formula & space group & theory & result \\
\hline
MgMn2P2 & P-3m1 & DFT-r2SCAN & ΔHf -0.66 eV/atom \\
ZnBeO2 & I-42d & DFT-r2SCAN & K0 183 GPa \\